Calculated properties

film of CsCl-type TiRe (110) on cuprite Cu2O (110)
functional: r2SCAN+rVV10
d_min (film–substrate): 2.01 Å
interface dipole Δ: 0.89 eV

monoclinic NbSb2 (001)/tetragonal Sr3Ti2O7 (001) interface
functional: r2SCAN+rVV10 with HSE06 band edges
remark: this method failed a lab check: a barrier's change between two metals on one substrate
n-SBH: -0.11 eV
p-SBH: 3.57 eV

Pm-3m TlCl(110) on P-4m2 Ga2AsP(100) [zincblende (110)]
functional: r2SCAN+rVV10 with HSE06 band edges
ΔE_v (TlCl relative to Ga2AsP): -1.85 eV
ΔE_c (TlCl relative to Ga2AsP): -1.35 eV

a-SiO2/mostly crystalline HfO2 interface with a 50/50 Ba/Nb mixed-oxide layer
functional: r2SCAN with HSE06's opening
remark: a learned potential made the glass
calculated bandgap (slab calculation): 4.287 eV

monolayer h-BN contacted by AuAl2 (111)
functional: r2SCAN+rVV10 with HSE06 band edges
n-SBH: 2.391 eV
p-SBH: 3.229 eV

largely disordered LaPt on top of a-Al2O3, with 2 O/nm² at the interface
functional: r2SCAN
remark: a learned potential made the glass
work function Φ of the detached electrode: 2.709 eV
unrelaxed W_ad: 2.951 J m⁻²

Al0.0625Ga0.9375P0.1875Sb0.8125–MgSe heterointerface, (110) orientation, at the in-plane lattice constant of AlP0.25Sb0.75
functional: HSE06+SOC
ΔE_v (Al0.0625Ga0.9375P0.1875Sb0.8125 relative to MgSe): 2.471 eV
calculated energy gap of Al0.0625Ga0.9375P0.1875Sb0.8125: 0.787 eV
calculated energy gap of MgSe: 3.433 eV

film of hexagonal HfB2 (10-11) on tetragonal BaSrTi2O6 (100) [perovskite (110)]
functional: r2SCAN+rVV10
remark: this method failed a lab check: work of separation
work of separation: 1.88 J m⁻²

ZnSTe (93.75% Te)–InPSb (31.25% Sb) heterointerface, (110) orientation, at the in-plane lattice constant of InAs
functional: HSE06+SOC
ΔE_v (ZnS0.0625Te0.9375 relative to InP0.6875Sb0.3125): -0.270 eV
calculated energy gap of ZnS0.0625Te0.9375: 1.855 eV

Ru_Ti at the C49-TiSi2(010)/Si0.5Ge0.5(001) interface, sheet concentration of 0.81×10¹⁴ atoms/cm²
functional: r2SCAN
remark: an idealized interface; this method failed its lab check
impurity segregation energy at the interface with respect to the C49-TiSi2 bulk: -1.79 eV
change in electron barrier height upon doping: 0.02 eV

Cm InGa3N4(010) [wurtzite (11-20)] on Fddd Ag2SO4(001)
functional: r2SCAN+rVV10 with HSE06 band edges
ΔE_v (InGa3N4 relative to Ag2SO4): 1.00 eV
ΔE_c (InGa3N4 relative to Ag2SO4): 0.02 eV

film of MgCu2-type ScNi2 (111) on cubic CdSe (110)
functional: r2SCAN+rVV10
remark: this method failed a lab check: work of separation
work of separation: 2.04 J m⁻²

monolayer GaSe on NiSi2(111)
functional: r2SCAN+rVV10 with HSE06 band edges
remark: this method failed a lab check: a barrier's change between two contacts, against spectra
n-SBH: 1.192 eV
p-SBH: 1.796 eV

cubic Si (100) grown on tetragonal ZnSiAs2 (100), lattice match 2
functional: r2SCAN+rVV10 with dielectric-dependent hybrid r2SCAN band edges
remark: this method missed its lab check
ΔE_v (Si relative to ZnSiAs2): -0.22 eV
ΔE_c (Si relative to ZnSiAs2): -0.88 eV

film of cubic HoTl (110) on tetragonal TmOI (001)
functional: r2SCAN+rVV10
d_min (film–substrate): 3.59 Å
interface dipole Δ: 0.79 eV

monolayer ZrNCl contacted by Al (100)
functional: r2SCAN+rVV10 with HSE06 band edges
remark: this method failed a lab check: a barrier's change between two contacts, against spectra
n-SBH: 0.229 eV
p-SBH: 2.652 eV

P63/mcm Ti5Si3(10-10) on Cmc21 BaZnF4(010)
functional: r2SCAN+rVV10
d_min (film–substrate): 2.02 Å
interface dipole Δ: 1.68 eV

Ni(111) on YTaO4(010) (M′-fergusonite structure)
functional: r2SCAN+rVV10
remark: this method failed a lab check: a work of adhesion's change between two substrates
work of separation: 1.00 J m⁻²
work of adhesion (limited to the metal's work of cohesion): 1.00 J m⁻²
Young–Dupré contact angle: 127 °

monoclinic Ba2Bi2O5 (011) grown on cubic ScN (100)
functional: r2SCAN+rVV10 with HSE06 band edges
ΔE_v (Ba2Bi2O5 relative to ScN): -1.63 eV
ΔE_c (Ba2Bi2O5 relative to ScN): 0.18 eV

film of tetragonal Cr5B3 (001) on tetragonal WO3 (001)
functional: r2SCAN+rVV10
remark: this method failed a lab check: work of separation
work of separation: 3.18 J m⁻²

ZrSi on Ga2AsSb(001)
functional: r2SCAN with HSE06 band edges
remark: this method failed a lab check: a barrier's change between two contacts on one III–V crystal; this method failed a lab check: a barrier's change between two nitrides or other such compounds on Si or Ge
n-SBH: 0.09 eV
p-SBH: 0.32 eV

crystalline RuW on top of a-ZrO2, with 7 O/nm² at the interface
functional: r2SCAN
remark: a learned potential made the glass
work function Φ of the detached electrode: 5.812 eV
unrelaxed W_ad: 2.648 J m⁻²

CuPd (110) on top of GaPO4 (01−12)
functional: r2SCAN+rVV10 with HSE06 band edges
n-SBH: 2.82 eV

crystalline HfWN2 on amorphous HfO2 with 7 O/nm² between them
functional: r2SCAN with HSE06 band edges
remark: a learned potential made the glass; doubtful
p-SBH: 3.31 eV